Simulation summary

HfPtS4 [P2/m, #10] | HSE06@PBE | computed electronic band gap 1.30 eV
zinc blende ZnS [F-43m], +2% biaxial strain in the (001) plane | PBE0@PBE | computed electronic band gap 4.10 eV; vs observed: unstrained ZnS (β, F-43m): band gap = 3.6 eV (0 K)
orthorhombic silicon diselenide, ε_biax = +3% in the (100) plane, all other strains zero | rev-vdW-DF2 | computed electronic band gap 1.53 eV; vs observed: unstrained SiSe2 (phase not stated): band gap = 2.4 eV
Cs2AuBiBr6 [P4/mmm], at 4 GPa | DFT (r2SCAN) | computed electronic band gap 0.00 eV